* CsMg2Cd2Bi3 [P4mm, No. 99]: HSE06 calculated minimum direct band gap 0.483 eV
* W2CSi [Imm2, No. 44]: HSE06 density of electronic states g(E) within roughly 0.2 eV on either side of the Fermi level 0.191 states/eV per atom, ⟨v_F⟩ 5.342 10⁵ m/s